1. Si dangling bond (backed by three C) with Sb in place of the Si near the interface of nitrided SiO2 on the polar faces of 4H-SiC, 0.7 Å deep on the 4H-SiC side of interface 1, nitrided SiO2/Si-face 4H-SiC(0001): HSE (remark: one site in one model; shallow levels aren't counted) equilibrium charge state for EF = E_VBM of 4H-SiC 1 e, stable charge state at the CBM of 4H-SiC 0.00 e
2. interstitial C near the interface of Al2O3 on 4H-SiC(0001), 3.1 Å into the amorphous Al2O3 from interface 1, the Si face, (0001), of 4H-SiC against Al2O3, bonded to 1 Al + 2 O at charge +2, bonded to 4 Al at charge -4: r²SCAN (remark: one site in one model; shallow levels aren't counted; includes a wider rearrangement of the stack; the defect moves or rebonds away from this site; its depth differs with its charge) equilibrium charge state for EF = E_VBM of 4H-SiC 2 e, stable charge state at the CBM of 4H-SiC -4 e